First-principles data

Task: estimate the DFT-r2SCAN result for orthorhombic Sc2CuZn3 (space group Pmm2).
Answer: width of hyperbolic range 0.00 eV and mean interband ε2 from 800 to 2500 nm 35

Task: estimate the DFT-r2SCAN result for trigonal LaAlUO6 (space group P-31c).
Answer: mean electron effective mass 39.00 m_e

Task: estimate the DFT-r2SCAN result for Sr2Cu4GaGe3 (space group P-4m2).
Answer: resistivity times mean free path along worst axis 17.9 ×10⁻¹⁶ Ω m²

Task: estimate the DFT-r2SCAN result for hexagonal Nb4InC2Sb (space group P-6m2).
Answer: interband ε2 (0.5 eV) 51, interband ε2 (0.75 eV) 57, interband ε2 (1 eV) 37, interband ε2 (1.25 eV) 29, interband ε2 (1.5 eV) 28 and interband ε2 (2 eV) 21

Task: estimate the r2SCAN+U result for monoclinic Mg4Co5Te3O18 (space group C2/c).
Answer: net magnetic moment 0.00 μB/atom

Task: estimate the r2SCAN shifted to the HSE06 gap result for monoclinic K3TmSc2O6 (space group C2/m).
Answer: refractive index at long wavelengths 1.83, electronic permittivity 3.36, refractive index at 589 nm 1.86, birefringence at long wavelengths 0.075, birefringence at 589 nm 0.081 and Abbe number 42

Task: estimate the r2SCAN+rVV10 result for orthorhombic Na(NH3)2NH2 (space group C2221).
Answer: mean Bader basin volume (Na) 9.0 Å³, mean Bader basin volume (N) 18.2 Å³ and mean Bader basin volume (H) 3.8 Å³

Task: estimate the r2SCAN+rVV10 result for triclinic C8H20N2O4 (space group P-1).
Answer: volume 8.0 Å³/atom

Q: What does DFT-r2SCAN give for tetragonal Mg2TaAl5 (space group I4/mmm)?
A: The absorption of a small sphere in water (400 to 700 nm) is 8.9 μm²/μm³ and the absorption of a small sphere in water (700 to 1350 nm) is 3.4 μm²/μm³.

Q: What does DFT-r2SCAN give for La2Co4Ge3Sb (space group P4mm)?
A: The states at the Fermi level per eV per atom of its element (La 5d) is 0.48, the states at the Fermi level per eV per atom of its element (La 4f) is 0.080, the states at the Fermi level per eV per atom of its element (Co 3d) is 0.70, the states at the Fermi level per eV per atom of its element (Ge 4s) is 0.028, the states at the Fermi level per eV per atom of its element (Ge 4p) is 0.20 and the states at the Fermi level per eV per atom of its element (Sb 5s) is 0.023.

Task: estimate the DFT-r2SCAN result for triclinic Fe3Al2Ge3 (space group P-1).
Answer: net magnetic moment 0.00 μB/atom

Task: estimate the r2SCAN+rVV10 result for monoclinic Ba5SnCl5 (space group C2/m).
Answer: permittivity at 633 nm (ε1) 2.5 and permittivity at 633 nm (ε2) 3.8

Task: estimate the DFT-r2SCAN result for cubic RhInSn (space group F-43m).
Answer: elastic constant (C11) 159 GPa, elastic constant (C12) 90.6 GPa and elastic constant (C44) 36.7 GPa

Q: What does r2SCAN+U give for CuWO4 (space group P-1) (remark: Some of its fitted couplings may be false, so none of these values can be relied on)?
A: The Curie Weiss temperature is -2.7 K.

Task: estimate the r2SCAN+U result for monoclinic Sr2VF6 (space group P21/c).
Answer: gap slope with pressure 155 meV/GPa, calculated gap slope with log volume -5.16 eV, calculated least direct gap slope with log volume -5.16 eV, log moment slope with log volume 0.00 and hydrostatic bulk modulus 33.3 GPa

Q: What does DFT-r2SCAN give for Sr2CuNiN2 (space group Pmmm)?
A: The states at the Fermi level per eV per atom of its element (Sr 4d) is 0.11, the states at the Fermi level per eV per atom of its element (Cu 3d) is 0.070, the states at the Fermi level per eV per atom of its element (Ni 3d) is 0.68 and the states at the Fermi level per eV per atom of its element (N 2p) is 0.26.